| formula | system | theory | remark | net charge of the most stable defect state at E_F − E_V = 0 in bixbyite In2O3 [e] | stable defect charge at E_F − E_VBM = E_g in bixbyite In2O3 [e] |
|---|---|---|---|---|---|
| nitrogen-decorated oxygen vacancy close to the a-Al2O3/bixbyite-In2O3(001) interface | depth into In2O3 (bixbyite) from interface 1: 0.0 Å | HISS | one site in one model; shallow levels aren't counted; includes a wider rearrangement of the stack | 3 | -1 |